Calculated properties

Cs₂O₂ (Immm) was studied in r2SCAN meta-GGA, where its low-frequency dielectric constant equals 7.2. Cu₂SnTe₃ (Pm) was studied in rev-vdW-DF2, where its average volume per atom equals 25.8 Å^3/atom. Within r2SCAN+rVV10, Ga4Se3S (R3m) is found to have a mass density of 4.77 g/cm³, an energy relative to competing phases of 13 meV per atom and an atomization energy per atom of 3.60 eV/atom. TaIr₅PtSn (P4/mmm) was studied in r2SCAN meta-GGA, where its magnetic moment equals 0.00 μB/atom.